We ran BEEF-vdW on rev-vdW-DF2 geometries on an ordered monolayer of the thiol C2H6S (R-SH → RS* + ½ H2, R = ethyl) on bare NiAl(110) (3.46 molecules per nm², 2 per cell) (remark: not checked against measurements) and found that its reaction energy per molecule relative to the uncoated surface and gas-phase molecules (negative = favorable) is -0.90 eV and its surface work function prior to functionalisation is 4.91 eV.
When an ordered monolayer of the phosphonic acid C10H6F17O3P (R-PO(OH)2 → RPO3H* + H*, R = 1H,1H,2H,2H-perfluorodecyl, H* on a surface anion) on wurtzite ZnO, clean (10-10) surface is calculated with BEEF-vdW on rev-vdW-DF2 geometries (remark: not checked against measurements; a small difference, which magnifies errors), the reaction energy per additional molecule as coverage goes from 1.99 to 2.39 nm⁻² (negative if favourable) is -4.3 eV and the reaction energy per additional molecule as coverage goes from 2.39 to 2.98 nm⁻² (negative if favourable) is -4.1 eV.
We ran PBE0-D3(BJ)/SMD//B3LYP-D4 on the reaction of the SiCN model cluster Si(CH3)2(NH2)-NHSiH3 with HF2⁻ and NH4⁺ in water that breaks the Si–N bond (3 further explicit waters, etchant at 1 mol/L, its parts already together, associative path) (remark: this method missed its lab check; in ωB97M-V/SMD it lies below a neighboring minimum, so is no barrier from that side) and found that its Gibbs energy ΔG of transition state 2 (transfer of hydrogen) relative to the infinitely separated reactants at 25 °C is 5.7 kJ mol⁻¹.
We ran HSE on interstitial O near the interface of SiO2 on the polar faces of 4H-SiC (4.9 Å into the 4H-SiC from interface 2, the C face, (000-1), of 4H-SiC against SiO2, bonded to 1 C + 2 Si at charge +2, bonded to 3 Si at charge -2) (remark: one site in one model; a metastable level; this method missed its lab check) and found that its (-1/-2) charge transition level above the VBM of 4H-SiC is 2.18 eV, its ε(-1/-2) relative to the conduction band minimum of 4H-SiC, measured downward is 0.96 eV, its thermodynamic charge-state transition energy (-1/-2) measured from the valence band top of amorphous SiO2 is 4.60 eV and its Ec − E(-1/-2), amorphous SiO2 is 2.87 eV.
When a C atom (bonded to 3 H and C; 3.5 Å above the adsorbate-free surface's top heavy atom; one of 3 alike) of intact adsorbed Si(OEt)4 on adsorbate-free Cu(111) (coverage 0.67 per nm²) is calculated with r²SCAN+rVV10, the carbon–hydrogen bond length is 1.09 Å and the d(C–C) is 1.51 Å.
When Ir migration by the vacancy mechanism in MoSi2 (I4/mmm) (on Mo's site, paired with a vacancy of Mo) is calculated with RPBE on r²SCAN geometries (remark: not checked against measurements; may not be converged with the cell's size), the solute–vacancy binding enthalpy at 0 K (positive when the pair is bound) is 0.31 eV.
When the reaction H2* + Cl* → HCl* + H* on Si-terminated CoSi2(111) precovered with 9.9 Cl per nm² (1.12 nm² cell) is calculated with harmonic transition-state theory on rev-vdW-DF2 (remark: this method missed its lab check on clean surfaces' barriers; the surface itself rearranges; the layer rearranges into a lower form than its reference; the layer has a lower arrangement that the search missed; the barrier may be too high, as the path starts above the reactants' lowest state; may include a further rebuilding of the surface), the log10(kf/s⁻¹) at 200 °C, per site at unit coverages is -13.9, the log10(kf/s⁻¹) at 300 °C, per site at unit coverages is -9.7, the log10(kf/s⁻¹) at 400 °C, per site at unit coverages is -6.8 and the log10(k_rev/s⁻¹) at 300 °C, per site at unit coverages is -9.1.
We ran r²SCAN on diffusion of the pair of substitutional Ta and a vacancy on Al sites along the Σ5 (210)[001] symmetric tilt grain boundary in L12 Al3Sc (remark: not checked against measurements) and found that its migration energy along [001] is 1.12 eV, its migration energy along [1-20] is 1.76 eV, its excess migration barrier over bulk for the easiest direction is -0.44 eV and its migration barrier in the easiest direction minus the bulk's, plus the segregation energy is -1.76 eV.
We ran rev-vdW-DF2 on the band of the symmetric N-H stretch of NH2 bonded to N and Ru (one mode per cell) at the reacting site after the step O-Ru(EtCp)* + N2H4 → O-Ru(NHNH2)* + EtCpH (earlier: Ru(EtCp)(dmpd) binds at O-H and loses dmpd as Hdmpd; dmpd = 2,4-dimethylpentadienyl) on hydroxylated α-cristobalite SiO2(101) (single silanols, 4.9 OH/nm²) (1.6 nm² cell) (remark: such values missed their lab check in r2SCAN+rVV10; the product may have lower forms) and found that its harmonic vibrational wavenumber ν̃ is 3283 cm-1.
When Be on In's site in InAl3P4 (P-43m) (an ordered alloy) is calculated with HSE, the nearest-neighbour distance dNN of Be (neighbour: P), charge -1 is 2.23 Å and the Be displacement from the ideal lattice site, charge state -1 is 0.01 Å.
We ran LAK on r²SCAN geometries on a Zn atom (bonded to 4 O; 2.33 Å from the defect) at an O vacancy with one H 2.6 Å away (charge -1; as H on metal; the missing O was bonded to 2 In and 1 Zn; the metals nearest to the vacant site are Zn at 1.7 Å, In at 1.7 Å, In at 1.9 Å, In at 3.2 Å and Zn at 3.7 Å) in amorphous ternary oxide containing indium and zinc in a mole ratio of 1 to 2 (remark: such values missed their lab check; a learned potential made the glass; metals trap two of the electrons, and in HSE06 such forms are almost never as stable as charge +1) and found that its C_Q(⁶⁷Zn) is -16.2 MHz.
When an F atom (bonded to 2 Hf of the surface) of reacted hexafluorobutadiene (split into C4F5 (on O) and F (on Hf)) on HfO2(001) (monoclinic, aminated, 3.8 bridging NH2 + 3.8 bridging OH per nm²) (coverage 0.95 per nm²) is calculated with HSE06 ΔSCF on r²SCAN+rVV10 geometries (remark: not checked against measurements; the surface is metastable, as it has a lower form; other products may be lower), the shift in F 1s binding energy relative to F–C in gaseous C4F6 at 1.35 Å bond length is -4.38 eV.
When Cu(CH3C(O)CHC(CH2)O)(P(CH3)3) adsorbed on Al/Cu-terminated η2-CuAl(001) (axes b < c < a) is calculated with r²SCAN+rVV10//rev-vdW-DF2 (remark: the same calculation in rev-vdW-DF2 missed its lab check; a bond is so stretched that an adsorbate may be little more than its pieces), the ΔE_form, energy zero set by solid Cu and CH4, H2O, PH3 and H2 gases is 3.83 eV.
When a complex of a substitutional Y impurity at the Zr site and an O-site vacancy in ordered Hf0.5Zr0.5O2 (Pc, no. 7) (on the O site with 1 Hf + 2 Zr neighbours at a mean 2.11 Å, net spin 1 μB at charge -2 and 0 μB at charge -3) is calculated with r²SCAN (remark: one charge is never the lowest (negative U); the pair isn't bound at some charges; the host also self-traps holes; such energies were too low in their lab check), the vertical emission energy for radiative hole capture at charge state -3 is 3.59 eV.
We ran r²SCAN on HSE06 geometries on substitutional Ag in carbon (Fd-3m, no. 227) (charge +2, spin 1/2, about C3v symmetry, nucleus: Ag with 12 C at 1.89 to 2.56 Å, part of the defect, 1.89 Å from the atom with the most spin) (remark: transition-metal guests' couplings missed their lab check; the orbital term is left out, and may be large) and found that its axial component b of the ¹⁰⁷Ag hyperfine tensor (A∥ = A_iso + 2b) is -35.2 MHz.
When CH2CHNCH2 adsorbed on Al-terminated Ni2Al3(10-11) is calculated with rev-vdW-DF2 (remark: this method missed its lab check), the binding energy to the surface (negative if bound) is -3.23 eV and the formation energy relative to CH4(g), NH3(g) and H2(g) is 1.78 eV.
When substitutionally I-doped w-CdS (P6₃mc), I_S at 2.78% site fraction of the S sublattice, 5.5×10²⁰ cm⁻³ (periodic array of neutral dopants, at the undoped r2SCAN+rVV10 lattice, no spin-orbit coupling) is calculated with HSE06 on r²SCAN geometries (remark: not checked against measurements), the carrier group velocity at the Fermi surface divided by that of the pristine host band, corrected for the array's zone folding is 1.01, the spectral weight of the unfolded band at the Fermi surface is 98 %, the iodine admixture in the band at the Fermi energy is 1.1 % and the band weight on replaced host atom (undoped, at FS) is 1.5 %.
We ran RPBE//rev-vdW-DF2 on CH3NC(CH2)NCH2 on the θ-CuAl2(101) surface terminated by Al and Cu (remark: the same calculation in rev-vdW-DF2 missed its lab check) and found that its formation energy relative to CH4(g), NH3(g) and H2(g) is 6.13 eV.
When OH⁻-mediated Ge–Si bond scission in the SiGe model cluster GeH2F-SiH3 in water (3 further explicit waters, etchant at 1 mol/L, associative path) is calculated with r²SCAN-D4/SMD//B3LYP-D4 (remark: this method missed its lab check; no saddle was found, so a constrained structure stands in for it), the relative free energy of TS2 at 25 °C (Ge-Si cleavage, separated reactants taken as zero) is 85.1 kJ mol⁻¹ and the ΔG‡ for Ge-O bond formation via TS3 measured from the separated reactants at 25 °C is 79.7 kJ mol⁻¹.
When a substitutional Tc impurity at the Al site in alpha-aluminium oxide (R-3c, no. 167) (charge +3, spin 1/2, about C1 symmetry, nucleus: O with 3 Al at 1.91 to 2.12 Å and 1 Tc at 1.95 Å, 1.95 Å from the atom with the most spin) is calculated with r²SCAN on HSE06 geometries (remark: in a test radical the isotropic part was over 25% off the all-electron value), the isotropic ¹⁷O hyperfine constant A_iso is -1.56 MHz and the anisotropic ¹⁷O hyperfine coupling constant b (A∥ = a + 2b) is -5.12 MHz.
When the gas-phase abstraction Mo((CH3)3CN)2Cl2 + SiH3 → Mo((CH3)3CN)2Cl + SiH3Cl is calculated with ωB97X-D3(BJ), the activation entropy ΔS‡ at 298 K and 1 bar for the doublet pathway from isolated reactants is -155.4 J/(mol K) and the ZPE correction to the doublet barrier height measured from the isolated reactants is 9.3 kJ mol⁻¹.
When the oxidation of Si(GeH3)(OH)F–GeH3 (SiGe model cluster) at the Si–Ge bond by CH3COOOH(aq) (3 further explicit waters, etchant at 1 mol/L, an alternative to the lowest path found, multistep oxidation) is calculated with LC-ωPBE-D3(BJ)/SMD//B3LYP-D4 (remark: this method missed its lab check; ωB97M-V's barriers for Ge and SiGe are far above those from measured etch rates), the free energy of activation ΔG_act (25 °C, max. rise from reactants or any prior minimum) is 89.3 kJ mol⁻¹.
We ran r²SCAN+rVV10//rev-vdW-DF2 on HCOO adsorbed on I-precovered Mo(110) with 5.3 I atoms per nm² (1.12 nm² cell) (remark: the same calculation in rev-vdW-DF2 missed its lab check on clean surfaces) and found that its formation energy relative to H2O(g), CH4(g) and H2(g) is 0.75 eV and its change in E_ads with respect to the pristine surface (positive = less strongly bound) is 0.85 eV.
When niobium mononitride (Fm-3m, no. 225) (in tension along [211], other stresses relaxed) is calculated with r²SCAN (remark: in r2SCAN the structure is unstable, or nearly so, even before it's strained), the ΔV/V0 at 15% tensile strain is 3.4 %, the ΔV/V0 at 17.5% tensile strain is 4.4 %, the ΔV/V0 at 20% tensile strain is 5.5 %, the ΔV/V0 at 22.5% tensile strain is 6.8 %, the ΔV/V0 at 25% tensile strain is 8.1 % and the ΔV/V0 at 26.2% tensile strain is 8.8 %.